First-principles data

Formula & Space group & System & Theory & Remark & Result \\
\hline
the gas-phase dissociative ionization e⁻ + Ti(NMe2)(OH)3 → Ti(OH)3⁺ + NMe2 + 2 e⁻ & - & - & CCSD(T)//ωB97X-D3(BJ) & not checked against measurements & thermochemical threshold energy at 0 K 10.59 eV \\
TiSi2 & Fddd & randomly placed Cr atoms on Ti sites, 2.9 per 100 lattice sites, or 9% of the Ti sites, atoms at rest, averaged over directions & r2SCAN + Kubo-Greenwood on PBEsol geometries & - & residual resistivity 28.2 μΩ cm; residual resistivity per defect concentration 9.9 μΩ cm per % of sites \\
dissociation of adsorbed HCHO into adsorbed HCO and H on O-precovered Mo(110) (10.7 O atoms per nm²) & - & in-plane cell area 1.12 nm² & RPBE//rev-vdW-DF2 & the layer has a lower arrangement that the search missed & activation barrier from the adsorbed reactant 0.89 eV; energy of the transition state less that on the clean surface, both relative to the gas 0.91 eV \\
N migration at Ti(0001) (toward the bulk) & - & 1.9 N/nm², most stable surface site → most stable subsurface site within the top 2.15 Å & r2SCAN+rVV10 on rescaled rev-vdW-DF2 geometries & the same calculation in rev-vdW-DF2 missed its lab check; magnetic, but relaxed without spin & overall barrier (without zero-point energy) 0.67 eV \\
a free-standing (111) film of 5 cation layers cut from polar orthorhombic (Pca21) HfO2 & - & polar axis c, with 4 × (O added as a peroxide) on each face per 45 Å² cell & r2SCAN+rVV10 & not checked against measurements; the relaxation didn't fully converge; without spin, though a triplet is lower in r2SCAN+rVV10 & mean bond length of O bound to 3 cations (at the polarization's negative face) 2.11 Å; mean Bader charge of O bound to 3 cations (at the polarization's negative face) -1.30 e; mean bond length of O bound to 4 cations (at the polarization's negative face) 2.18 Å; mean Bader charge of O bound to 4 cations (at the polarization's negative face) -1.34 e; mean bond length of peroxide O bound to 1 cation (at the polarization's negative face) 2.10 Å; mean Bader charge of peroxide O bound to 1 cation (at the polarization's negative face) -0.36 e \\
Al(N(CH3)2)3 adsorbed on Al-terminated θ-CuAl2(001) precovered with 3.8 N(CH3)2 per nm² & - & in-plane cell area 1.83 nm² & r2SCAN+rVV10//rev-vdW-DF2 & a rough estimate, and no saddle & energy to press the molecule through the layer, relative to the gas 0.11 eV \\
α-cristobalite SiO2(101) with 4.9 single silanols per nm² & - & band of the antisymmetric deformation of CH3 bonded to Si (6 modes per cell) at the reacting site before the step O-SiMe3* + ZrCp(NMe2)3 → O-Zr(C5H5)(NMe2)2* + SiMe3(NMe2) (earlier: SiMe3(NMe2) binds at O-H and loses NMe2 as HNMe2), 1.6 nm² cell & rev-vdW-DF2 & such values missed their lab check in r2SCAN+rVV10 & harmonic wavenumber (intensity-weighted mean) 1414 cm-1 \\
Al0.75Sc0.25N (wurtzite), Mg content 8.33% and Hf content 8.33% of cation sites & - & σ = 0, Al28Sc12Hf4Mg4N48 SQS (one configuration), lowest path found for P reversal of 48 f.u., no constraint on the path & GGA-PBEsol & not checked against measurements & switching barrier 16.6 meV per formula unit \\